First-principles data

crystal	system	theory	remark	result
amorphous mixed oxide of indium, gallium and zinc in the atomic proportions 3:1:2	O atom (bonded to 3 In and 1 Ga at 1.83 to 2.23 Å), non-defective cell, melt-quench realization 3	LAK on r²SCAN geometries	such values missed their lab check; a learned potential made the glass	¹⁷O quadrupolar coupling constant C_Q 2.08 MHz
amorphous In-Zn oxide (In:Zn = 1:1)	O atom (bonded to 2 In and 2 Zn; 3.42 Å from the defect) at an O vacancy holding one H (charge +1; as H on metal; the missing O was bonded to 2 In and 1 Zn; nearest metals Zn at 1.9 Å, In at 1.9 Å, In at 2.1 Å, Zn at 3.4 Å and Zn at 3.5 Å)	LAK on r²SCAN geometries	such values missed their lab check; a learned potential made the glass; the sign means little, as η is near 1	¹⁷O quadrupolar coupling constant C_Q 2.57 MHz
amorphous InGaZnO4 cooled from the melt at 3 K/ps	O atom (bonded to 1 In, 1 Ga and 1 Zn; 2.71 Å from the defect) at an O vacancy holding one H (charge -1; as H on metal; the missing O was bonded to 1 In and 2 Ga; nearest metals Ga at 1.6 Å, In at 1.6 Å, Ga at 2.2 Å, In at 3.1 Å and Ga at 3.6 Å)	LAK on r²SCAN geometries	such values missed their lab check; a learned potential made the glass; metals trap two of the electrons, and in HSE06 such forms are almost never as stable as charge +1	¹⁷O quadrupolar coupling constant C_Q 4.03 MHz
amorphous Ga-Zn-O with Ga:Zn = 1:1	O atom (bonded to 1 Ga and 2 Zn at 1.78 to 1.91 Å), non-defective cell, melt-quench realization 1	HSE06 on r²SCAN geometries	such values missed their lab check; a learned potential made the glass; the sign means little, as η is near 1	¹⁷O quadrupolar coupling constant C_Q -5.12 MHz
amorphous In-Ga-O with In:Ga = 3:1	O atom (bonded to 1 In and 2 Ga at 1.81 to 2.14 Å), non-defective cell, melt-quench realization 3	r²SCAN	such values missed their lab check; a learned potential made the glass	¹⁷O quadrupolar coupling constant C_Q 4.05 MHz; quadrupolar asymmetry parameter ηQ 0.82
amorphous Ga-Zn-O with Ga:Zn = 2:1	O atom (bonded to 3 Ga at 1.86 to 1.94 Å), non-defective cell, melt-quench realization 2	HSE06 on r²SCAN geometries	such values missed their lab check; a learned potential made the glass	¹⁷O quadrupolar coupling constant C_Q 6.25 MHz
amorphous Ga2O3 (a-Ga2O3)	O atom (bonded to 3 Ga; 3.70 Å from the defect) at an O vacancy holding one H (charge -1; as H on metal; the missing O was bonded to 4 Ga; nearest metals Ga at 1.2 Å, Ga at 1.5 Å, Ga at 3.2 Å, Ga at 3.4 Å and Ga at 3.4 Å)	r²SCAN	such values missed their lab check; a learned potential made the glass; metals trap two of the electrons, and in HSE06 such forms are almost never as stable as charge +1	¹⁷O quadrupolar coupling constant C_Q 5.62 MHz; quadrupolar asymmetry parameter ηQ 0.09
amorphous In-Ga-O with In:Ga = 1:1	O atom (bonded to 2 In and 1 Ga; 3.10 Å from the defect) at interstitial H (charge -1; as H on metal; nearest metals In at 1.8 Å, Ga at 2.3 Å, Ga at 2.9 Å, In at 3.0 Å and Ga at 3.2 Å)	LAK on r²SCAN geometries	such values missed their lab check; a learned potential made the glass; usually not the lowest form at this charge	¹⁷O quadrupolar coupling constant C_Q 4.42 MHz